DFT results

Within DFT (PBEsol), Rb2AgLaCl6 (Fm-3m) (on the lattice of Cs2AgLaCl6) is found to have a computed smallest direct gap of 3.638 eV. MgO₄Sr (C2/m, monoclinic) (at 12 GPa) was studied in M11, where its computed smallest direct gap equals 10.62 eV. Cu₂Se₄SnSr (I4̄2m, tetragonal) (at 2 GPa) was studied in hybrid DFT (HSE06), where its computed smallest direct gap equals 1.271 eV. Within PBEsol0, Al₂As₅GaIn₃P (Cm, monoclinic) is found to have a computed smallest direct gap of 1.828 eV and a median energy of the optical transitions of 5.143 eV. O₁₅Sb₃Sr₅Ta (P3m1, trigonal) was studied in TASK, where its computed smallest direct gap equals 2.391 eV. Within HSE06+D3, C₆H₁₁Cl₃O₂ (P2₁/c, monoclinic) (at 4 GPa) is found to have a computed smallest direct gap of 7.396 eV. O₈V₂W (Cmm2, orthorhombic) (+1% equibiaxial strain in (001)) was studied in AM05, where its computed smallest direct gap equals 1.294 eV. Within hybrid DFT (HSE06), Pb2GeMgTe4 (Cmmm) is found to have a computed smallest direct gap of 1.057 eV. Within GW (G0W0 from PBE), rutile GeO2 (P42/mnm) (+1% uniaxial strain along [100], other dimensions held) is found to have a computed smallest direct gap of 3.493 eV. Measurements on unstrained GeO2 (rutile, P42/mnm) find a band gap of 4.68 eV. Within rev-vdW-DF2, C2H6N4Se2 (P21/c) (at 4.5 GPa) (remark: doubtful: it relaxed to a cell whose proportions differ from the given one's by over 8%) is found to have a computed smallest direct gap of 0.791 eV. Within DFT (r2SCAN), AlO₃Y (Pnma, orthorhombic) ((100) in-plane biaxial strain of +3%, no out-of-plane cell relaxation) is found to have a computed smallest direct gap of 6.002 eV. Cd₄Se₂SnTe₃ (R3m, rhombohedral) (in the unit cell of Pb₄SnSe₂Te₃) was studied in DFT (r2SCAN), where its computed smallest direct gap equals 0.392 eV.